SrCu2CdF8 (I-4) by DFT (r2SCAN) -> net magnetic moment 0.00 μB per atom
Y2Pt4InAl (P-3m1) by DFT (r2SCAN) -> unscreened plasma energy of free electrons 4.75 eV, least unscreened plasma energy over polarisations 3.96 eV, lowest plasmon 12.85 eV, plasmonic quality −ε1/ε2 at 633 nm 0.29, sunlight absorbed by an opaque piece 39 %, daylight through a 10 nm film 35 %